DFT results

compound & space group & theory & states at Fermi level with spin-orbit coupling [per eV per atom] & cohesive energy with spin-orbit coupling [eV/atom] \\
\hline
Ta2MnCo & Fm-3m & DFT-r2SCAN & 0.32 & 5.88 \\